compound	case	method	remark	principal ⁶⁹Ga hyperfine value (smallest in size) [MHz]	principal ⁶⁹Ga hyperfine value (middle in size) [MHz]	principal ⁶⁹Ga hyperfine value (largest in size) [MHz]
monoclinic gallium(III) oxide	Zn–Cl defect pair (Zn_Ga–Cl_O), charge +1, spin 1/2, on the Ga site with 4 O at a mean 1.84 Å and the O site with 3 Ga at a mean 1.91 Å, about C1 symmetry, nucleus: Ga with 4 O at 1.82 to 1.90 Å, 1.9 Å from the atom with the most spin	hybrid DFT (HSE06)	the isotropic part lacks core polarization	-55.3	-56.7	-58.6